DFT results

At the HISS level, Ta substituting for Mo in Ti2WMoC3 (P1) (1 in 4) shows a mean density of states in a window of roughly ±0.4 eV centred on E_F of 0.264 states/eV per atom.